| formula | space group | system | theory | remark | workfunction [eV] | experiment |
|---|---|---|---|---|---|---|
| Se | Pm-3m | (111) slab, t_film = 16.1 Å | hybrid DFT (HSE06) | - | 5.22 | Se (gray, P3121): work function = 5.9 eV (listed as electronic, not thermal, work function) |
| N2TiZr2 | C2/m | (001) slab, t_film = 11.3 Å | optB88-vdW | doubtful: the pseudopotential, basis or grid may have caused an error | 3.11 | - |
| CrV | Fd-3m | (111) slab, t_film = 13.3 Å | DFT (PBEsol) | - | 4.12 | - |
| Ag9Cu | P4/mmm | (101) surface, 11.3 Å film | DFT (r2SCAN) | - | 4.14 | - |
| MnS6Ta2 | C2/m | free-standing 2D crystal, layer count 1 | HSEsol | doubtful: this k-mesh is coarse for a metal | 5.50 | - |
| La3Ni3Ge2 | Cmcm | (110) surface, 7.8 Å film | r²SCAN+rVV10 | - | 2.92 | - |
| AgMgPdY | F-43m | (110) slab, t_film = 21.6 Å | r²SCAN+D3(BJ) | - | 3.35 | - |
| AgAl | Fd-3m | (001) slab, t_film = 4.0 Å | hybrid DFT (HSE06) | doubtful: the k-mesh, or the interpolation on it, may be too coarse | 4.08 | - |